Computed values

## Ba$_2$Fe$_4$O$_{11}$Sm$_2$ (space group P4/mmm, No. 123)
a test of r2SCAN's magnetic order (no splitting calculated) results
average altermagnetic spin splitting (HSE06): 0.000 eV

## NaSr4Ru3O12 (space group P21/c)
a test of r2SCAN's magnetic order (no splitting calculated) results
average altermagnetic spin splitting (HSE06): 0.000 eV

## alpha-diiron trioxide (space group R-3c, No. 167)
HSE06 results
average altermagnetic spin splitting (HSE06): 0.090 eV

## O$_5$SiV$_2$ (space group Fddd, No. 70)
HSE06 results
average altermagnetic spin splitting (HSE06): 0.054 eV

## double perovskite O$_6$RuSr$_2$Tm
a study of an altermagnet's splitting in HSE06 (with r2SCAN's k-mesh correction) results
remark: from a coarse k-mesh
average altermagnetic spin splitting (HSE06): 0.016 eV

## CuNiO$_2$ (space group I4$_1$/amd, No. 141)
a study of an altermagnet's splitting in HSE06 (with r2SCAN+U's k-mesh correction) results
remark: from a coarse k-mesh
average altermagnetic spin splitting (HSE06): 0.061 eV

## CuNi3O4 (space group Cmmm)
a test of r2SCAN+U's magnetic order (no splitting calculated) results
remark: not an altermagnet
average altermagnetic spin splitting (HSE06): 0.000 eV

## CrO$_4$Zr (space group I4$_1$md, No. 109)
a test of r2SCAN's magnetic order (no splitting calculated) results
remark: not an altermagnet
average altermagnetic spin splitting (HSE06): 0.000 eV

## CoO (cobaltous oxide) (space group C2/m, No. 12)
a test of r2SCAN+U's magnetic order (no splitting calculated) results
remark: not an altermagnet
average altermagnetic spin splitting (HSE06): 0.000 eV

## IrNiO$_4$ (space group P-42$_1$m, No. 113)
a test of r2SCAN+U's magnetic order (no splitting calculated) results
remark: not an altermagnet
average altermagnetic spin splitting (HSE06): 0.000 eV

## FeO (space group P21/c)
a test of r2SCAN+U's magnetic order (no splitting calculated) results
remark: not an altermagnet
average altermagnetic spin splitting (HSE06): 0.000 eV

## CsAgCuF6 (space group C2/c)
HSE06 results
average altermagnetic spin splitting (HSE06): 0.035 eV

## β-MnO2 (space group P42/mnm)
a test of r2SCAN's magnetic order (no splitting calculated) results
average altermagnetic spin splitting (HSE06): 0.000 eV

## Cu$_8$O$_{23}$Sr$_{16}$ (space group P-1, No. 2)
a test of r2SCAN+U's magnetic order (no splitting calculated) results
remark: not an altermagnet
average altermagnetic spin splitting (HSE06): 0.000 eV

## FKMnMoO$_4$ (space group Pna2$_1$, No. 33)
a test of r2SCAN's magnetic order (no splitting calculated) results
remark: not an altermagnet
average altermagnetic spin splitting (HSE06): 0.000 eV

## NiAs-type MnO (space group P63/mmc)
HSE06 results
average altermagnetic spin splitting (HSE06): 0.113 eV

## Ca2Y2MnFeZr2O12 (space group Cc)
HSE06 results
average altermagnetic spin splitting (HSE06): 0.066 eV

## Ag$_2$F$_{11}$TaXe (space group C2/c, No. 15)
a study of an altermagnet's splitting in HSE06 (with r2SCAN+rVV10's k-mesh correction) results
remark: from a coarse k-mesh
average altermagnetic spin splitting (HSE06): 0.059 eV

## BaFe2O3 (space group I41/amd)
HSE06 results
average altermagnetic spin splitting (HSE06): 0.178 eV

## CoCuF$_7$Sr (space group C2/c, No. 15)
HSE06 results
average altermagnetic spin splitting (HSE06): 0.088 eV

## Cr$_2$PdRb$_2$Se$_4$ (space group Fmmm, No. 69)
a test of r2SCAN+rVV10's magnetic order (no splitting calculated) results
remark: not an altermagnet
average altermagnetic spin splitting (HSE06): 0.000 eV